First-principles data

CuAu-I GaAlAs2, Pt-for-Ga substitution (PtGa), an ordered alloy; DD-RSH-CAM; FWHM at 300 K of the luminescence from electron capture by a centre of charge 0 0.21 eV
alpha-Al2O3, native O interstitial (O_i), charge +2, spin 1, about C1 symmetry, nucleus: O with 4 Al at 1.88 to 2.02 Å, 3.48 Å from the atom with the most spin; HSE06 (remark: a lower, rearranged state exists; the ground state is unsure); integrated p spin density inside the atomic PAW sphere 0.021 electrons
H2O adsorbate on the clean (110) surface of niobium, coverage 0.81 per nm², intact; RPBE (remark: the same calculation in r2SCAN+rVV10 missed its lab check; at best metastable, as a reacted form is lower in r2SCAN+rVV10); electronic adsorption energy ΔE_ads, exothermic negative -0.27 eV
bare RuAl (110) substrate, F atom (in F3S; bonded to S; one of 3 alike) of reacted SF6 (split into F3S (on Ru), 2 × F (on Al and Ru) and F (on Al)), coverage 1.00 per nm²; r2SCAN ΔSCF on r2SCAN+rVV10 geometries (remark: not checked against measurements; other products may be lower); F 1s XPS chemical shift referenced to F bonded to S in the free SF6 molecule after addition of the adsorbate-free surface's work function -4.18 eV; initial-state F 1s chemical shift referenced to S-bonded F in the free SF6 molecule, after adding the surface's pre-adsorption work function -0.56 eV; F 1s BE shift due to final-state effects, referenced to F bound to S in SF6 vapor (WF of the adsorbate-free surface added to the BE) -3.62 eV
reaction Zn(hfac)* → Zn* + hfac* on Ir(111), hfac: hexafluoroacetylacetonate; r2SCAN+rVV10//rev-vdW-DF2 (remark: the same calculation in rev-vdW-DF2 missed its lab check); E_TS − E_IS, with the adsorbed reactant as initial state 0.58 eV
TiN (No. 225), in compression along [100], other stresses relaxed; PBEsol (remark: past the first instability in r2SCAN); true compressive stress at 14% compression 186.1 GPa; true compressive stress at 16% compression 234.8 GPa; true compressive stress at 18% compression 289.8 GPa; true compressive stress at 20% compression 353.2 GPa; true compressive stress at 22% compression 420.0 GPa; true compressive stress at 24% compression 481.0 GPa
SiCl2CH3(ads) → SiClCH3(ads) + Cl(ads) on Si-terminated NiSi2(111); harmonic transition-state theory on rev-vdW-DF2 (remark: this method missed its lab check on barriers); log10 k_fwd (s⁻¹) at 200 °C 3.3; log10 k_fwd (s⁻¹) at 300 °C 4.9; log10 k_fwd (s⁻¹) at 400 °C 6.0; log10(k_rev/s⁻¹) at 300 °C, per site at unit coverages 5.7
CaAg (No. 63), (010) top surface, current in that plane and perpendicular to [100], single crystal with fully diffuse surfaces; r2SCAN + a Boltzmann size-effect model (remark: not checked against measurements; its bulk resistivity comes from a calculation that missed its lab check); line resistivity at 295 K (5 nm CD, aspect ratio 1) 21.1 uOhm cm; line resistivity at 295 K (10 nm CD, aspect ratio 1) 14.6 uOhm cm; line resistivity at 295 K (20 nm CD, aspect ratio 1) 11.1 uOhm cm
two-atom system of uncharged N and Bi in free space, lowest electronic state found, positive if the Bi end is positive; scalar-relativistic r2SCAN; dipole at 1.8 Å internuclear separation 3.74 D; dipole at 2 Å internuclear separation 3.54 D
otherwise H-covered Si(110), band of the Si-H stretch of SiH bonded to three Si (3 modes per cell) at the reacting site before the step SiHCl3(g) → SiHCl2* + Cl* (at two bonded surface atoms (bare Si and bare Si)), 1.3 nm² cell; rev-vdW-DF2 (remark: not checked against measurements); IR intensity per cell from the dynamic dipole normal to the surface 26 km/mol
a regular Al-O bond near the interface of amorphous Al2O3 on amorphous In3GaZn2O8, 2.8 Å into the amorphous Al2O3 from interface 2, total charge 0, reaction: Al-O + H2 → Al-H + H-O; RPBE (remark: one path at one site in one model; not checked against measurements); ΔE_IS vs. neutral site + H2(g) 1.82 eV; transition-state energy relative to the isolated neutral site and gas-phase H2 2.55 eV
Ru at the Σ5 (310)[001] symmetric tilt grain boundary in fcc Cu, one solute atom per 0.81 nm²; r2SCAN (remark: not checked against measurements); segregation energy to the free surface, referenced to a substitutional solute in bulk Cu, most favourable site on either fracture surface (negative favours segregation) -0.07 eV